HgCd3TeS3 (space group No. 8) by G0W0@r²SCAN (with r²SCAN's spin-orbit coupling added) -> calculated Eg^dir (G0W0+SOC) 1.44 eV, calculated energy of the minimum direct gap above Eg in G₀W₀ with SO coupling 0.00 eV
Ca3MgSnTe5 (space group No. 166) by G0W0@r²SCAN (with r²SCAN's spin-orbit coupling added) -> calculated Eg^dir (G0W0+SOC) 1.09 eV, calculated energy of the minimum direct gap above Eg in G₀W₀ with SO coupling 0.07 eV
Ag2PdCl4 (space group No. 64) by G0W0@r²SCAN (with r²SCAN's spin-orbit coupling added) -> calculated Eg^dir (G0W0+SOC) 2.73 eV, calculated energy of the minimum direct gap above Eg in G₀W₀ with SO coupling 0.20 eV
Li2Sn3O7 (space group No. 2) by G0W0@r²SCAN (with r²SCAN's spin-orbit coupling added) -> calculated Eg^dir (G0W0+SOC) 4.75 eV, calculated energy of the minimum direct gap above Eg in G₀W₀ with SO coupling 0.08 eV